First-principles data

* Sn₂SiGe₃ (No. 44): rev-vdW-DF2 DOS within ~0.2 eV of E_F 0.074 states/eV per atom
* La7In (Fm-3m), +4.5% uniaxial strain along [110], other dimensions held: GGA-PBEsol DOS within ~0.2 eV of E_F 1.358 states/eV per atom, uniaxial normal stress (compression negative) 2.580 GPa
* Nb₆Cu₃Ag (No. 38), (010) biaxial strain, ε = -0.75%: GGA-PBEsol DOS within ~0.2 eV of E_F 0.603 states/eV per atom, total energy per atom referenced to zero strain 1.592 meV atom⁻¹, mean in-plane stress σ_∥ (positive = tensile) -2.304 GPa
* PtPdNi₄ (No. 216), same cell size and shape as MnPdNi₄: WC DOS within ~0.2 eV of E_F 1.704 states/eV per atom, spin polarization near E_F -66.91 %, largest local magnetic moment (spin contribution) 0.658 Bohr magnetons
* WIrO4 (Cmmm): GGA-PBEsol DOS within ~0.2 eV of E_F 0.269 states/eV per atom, Voigt–Reuss–Hill shear modulus 93.56 GPa, E_VRH 253.6 GPa, isotropically averaged Drude plasma energy 3.699 eV, direction-averaged ρλ 18.67 10⁻¹⁶ Ω m², Poisson's ratio ν_H in the Hill approximation 0.355
* Al₄NPAs₂ (No. 111), (001) biaxial strain, ε = -1%: GGA-PBEsol DOS within ~0.2 eV of E_F 0.045 states/eV per atom, total energy per atom referenced to zero strain 1.654 meV atom⁻¹, mean in-plane stress σ_∥ (positive = tensile) -1.426 GPa
* Co₂GaGe (No. 225), (001) biaxial strain, ε = +4.5%: rev-vdW-DF2 DOS within ~0.2 eV of E_F 0.686 states/eV per atom, ⟨v_F⟩ 2.834 10⁵ m/s, spin polarization near E_F -8.62 %, largest local magnetic moment (spin contribution) 0.552 Bohr magnetons, total energy per atom referenced to zero strain 32.52 meV atom⁻¹, mean in-plane stress σ_∥ (positive = tensile) 8.756 GPa
* Ga₂Al₂PBi₃ (No. 160): HSE12s DOS within ~0.2 eV of E_F 0.052 states/eV per atom
* WMoSn (No. 139), at 4.5 GPa: OFR2 DOS within ~0.2 eV of E_F 0.297 states/eV per atom
* TiCr₂ (No. 227): GGA-PBEsol DOS within ~0.2 eV of E_F 0.539 states/eV per atom
* Ti₂Co (No. 139), at 2 GPa: OFR2 DOS within ~0.2 eV of E_F 0.793 states/eV per atom, ⟨v_F⟩ 3.268 10⁵ m/s, spin polarization near E_F -0.95 %, largest local magnetic moment (spin contribution) 0.751 Bohr magnetons
* MgAg4Zn2Ga (P4/mmm), on the lattice of MgPd4Zn2Ga: HSE DOS within ~0.2 eV of E_F 0.184 states/eV per atom
* Cu₂In₂Sn (No. 164): GGA-PBEsol DOS within ~0.2 eV of E_F 0.321 states/eV per atom, isotropically averaged Drude plasma energy 7.394 eV, Drude ħω_p (ab-plane component) 7.237 eV, ħω_p,c 7.698 eV, direction-averaged ρλ 10.31 10⁻¹⁶ Ω m², (ρλ)_ab 10.69 10⁻¹⁶ Ω m²
* HfNbN2 (P-3m1): HISS DOS within ~0.2 eV of E_F 0.126 states/eV per atom
* MoPd₃ (No. 139): GGA-PBEsol DOS within ~0.2 eV of E_F 0.754 states/eV per atom, ⟨v_F⟩ 3.791 10⁵ m/s, Voigt–Reuss–Hill shear modulus 105.3 GPa, E_VRH 276.1 GPa, stiffness matrix element C11 332.9 GPa, stiffness matrix element C12 212.3 GPa
* MoPd (No. 51): rMS-RPBEl DOS within ~0.2 eV of E_F 0.774 states/eV per atom, ⟨v_F⟩ 3.867 10⁵ m/s